crystal; case; method; remark; Si–Ge bond distance in the final state (FS) for the shorter of the two new bonds [Å]; interatomic distance of the longer of the two new Si-Ge bonds after the reaction [Å]
Ge-terminated Si(001)-(2×1), clean apart from the reaction site, with Ge as the top atomic layer; "reaction Si2H5* → SiH2* + SiH3* (decomposition of an adsorbed fragment; the group's SiH3 moves to a surface Ge atom that is three or more bonds from its site, and its Si atom bonds to a surface Ge atom that is two bonds from its site) at the two atoms of one dimer (Ge-Si2H5 and Ge-H), 2.36 nm² surface cell"; r2SCAN+rVV10; a state with two lone dangling bonds may have a lower, spin-polarized form; 2.38; 2.44